DFT results

1. CdIn2SnAs4 (I-42m): HSE06 with spin-orbit coupling overall weight of one spin axis in the VB-edge spin texture with the HSE06 hybrid functional 52 %, HSE06 spin splitting at the conduction band minimum 0.000 meV, linear spin-splitting coefficient at the conduction band minimum (HSE06) 0.00 eV Å, Rashba-like share of the spin pattern at the bottom of the conduction band (HSE06 hybrid functional) 0.00 %, valley splitting at the valence band maximum (HSE06) 0.000 meV, difference between the minimum direct gap and the fundamental gap (HSE06+SOC) 0.00 eV